DFT results

| crystal | symmetry | case | method | remark | result |
|---|---|---|---|---|---|
| diamond cubic elemental silicon | - | bismuth at a substitutional site next to zinc at a substitutional site, charge 0, spin 1/2, about Cs symmetry, nucleus: Zn with 3 Si at 2.33 to 2.44 Å and 1 Bi at 2.66 Å, part of the defect, 2.44 Å from the atom with the most spin | r2SCAN on HSE06 geometries | probably depends on the cell's size | ⁶⁷Zn quadrupolar coupling constant CQ -34.2 MHz; integrated spin magnetization in the atom's Voronoi volume 0.094 electrons |
| B4 zinc(II) oxide | - | interstitial nitrogen, charge 0, spin 1/2, about Cs symmetry, nucleus: Zn with 1 N at 1.94 Å and 3 O at 1.97 to 1.99 Å, 1.94 Å from the atom with the most spin | DD-PBE0 on HSE06 geometries | - | ⁶⁷Zn quadrupolar coupling constant CQ -12.9 MHz; integrated spin magnetization in the atom's Voronoi volume 0.010 electrons |
| InGaZnO4 | P2/m | Zn on Ga's site next to a vacancy of O, Ga and Zn ordered in rows, charge 0, spin 1/2, on the O site with 2 Ga and 2 Zn at a mean 1.99 Å, about Cs symmetry, nucleus: Zn with 4 O at 1.97 to 2.12 Å, part of the defect, 3.35 Å from the atom with the most spin | r2SCAN on HSE06 geometries | this charge is never the stable one | ⁶⁷Zn quadrupolar coupling constant CQ 37.5 MHz; integrated spin magnetization in the atom's Voronoi volume 0.111 electrons |
| rutile stannic oxide | P4₂/mnm | zinc at the tin position next to zinc at the tin position, charge -3, spin 1/2, about Cs symmetry, nucleus: Zn with 6 O at 2.01 to 2.15 Å, part of the defect, 2.15 Å from the atom with the most spin | PBEsol on HSE06 geometries | a mean over unlike nuclei or directions; another electronic state than HSE06's | ⁶⁷Zn quadrupolar coupling constant CQ 3.78 MHz; integrated spin magnetization in the atom's Voronoi volume 0.037 electrons |
| beta-gallia | - | nitrogen at the oxygen position next to zinc at the gallium position, charge +3, spin 1/2, on the Ga site with 4 O at a mean 1.84 Å and the O site with 3 Ga at a mean 1.91 Å, about Cs symmetry, nucleus: Zn with 3 O at 1.85 to 1.92 Å, part of the defect, 2.35 Å from the atom with the most spin | HSE06 hybrid DFT | - | ⁶⁷Zn quadrupolar coupling constant CQ 57.8 MHz; asymmetry parameter η 0.25; integrated spin magnetization in the atom's Voronoi volume 0.020 electrons; spin-up minus spin-down s occupation in the atom's PAW sphere -0.001 electrons; integrated p spin density inside the atomic PAW sphere 0.006 electrons; d-orbital spin population in the atom's PAW sphere 0.011 electrons |
| wurtzite gallium(III) nitride | P6₃mc | manganese at the gallium position next to zinc at the gallium position, charge +1, spin 1, about Cs symmetry, nucleus: Zn with 4 N at 1.99 to 2.18 Å, part of the defect, 3.24 Å from the atom with the most spin | DD-PBE0 on HSE06 geometries | - | ⁶⁷Zn quadrupolar coupling constant CQ 30.9 MHz; integrated spin magnetization in the atom's Voronoi volume 0.005 electrons |
| hexagonal La2O3 | P-3m1 | Zn on La's site, charge 0, spin 1/2, about Cs symmetry, nucleus: Zn with 4 O at 2.00 to 2.11 Å, part of the defect, 3.33 Å from the atom with the most spin | PBEsol on HSE06 geometries | a lower, rearranged state exists | ⁶⁷Zn quadrupolar coupling constant CQ 23.0 MHz; integrated spin magnetization in the atom's Voronoi volume -0.002 electrons |
| bixbyite yttrium(III) oxide | - | zinc at the yttrium position, charge 0, spin 1/2, on the Y site with 6 O at a mean 2.28 Å, about C1 symmetry, nucleus: Zn with 4 O at 2.00 to 2.21 Å, part of the defect, 2.86 Å from the atom with the most spin | HSE06 hybrid DFT | a lower, rearranged state exists; the sign means little, as η is near 1 | ⁶⁷Zn quadrupolar coupling constant CQ 7.63 MHz; asymmetry parameter η 0.99 |